Q: What does Stillinger-Weber (force field) give for ordered Hg0.5Zn0.5Se [No. 186]?
A: The volume is 25.3 Å³/atom.

Task: estimate the DFT (PBE) result for CoNiSi4 [No. 129] (2:2 superlattice).
Answer: volume 13.0 Å³/atom

Task: estimate the DFT (PBEsol) result for Cu2OS [No. 115].
Answer: density 5.342 g/cm³, mean distance to the nearest neighbour 2.036 Å, lattice constant a 3.117 Å, lattice constant c 5.605 Å and mean distance from S to its 4 nearest neighbours 2.230 Å

Q: What does HSE06@PBE give for Li2TaNbO6 [No. 146]?
A: The calculated band gap is 5.54 eV.